Calculated properties

1. OH-terminated amorphous SiO2 (4.1 OH nm⁻²), reaction O-H* + AlMe3 → O-AlMe2* + CH4 (AlMe3 = trimethylaluminium) at a full inhibitor layer of (dimethylamino)trimethylsilane (bound by SiMe3(NMe2) + H* → SiC3H9* + C2H7N; 2.8 per nm²), less one molecule per cell,, 1.45 nm² cell: r²SCAN+rVV10 (remark: one patch of a glass that a learned potential made; the slab has a lower form) d(H–C) of the reacting pair at the TS 1.61 angstrom, shorter of the two reacting Al-O distances at the TS 1.96 angstrom, longer reacting Al-O distance at the transition state 2.79 angstrom, d(O–H) of the reacting pair at the TS 1.09 angstrom, d(Al–C) of the reacting pair at the TS 2.11 angstrom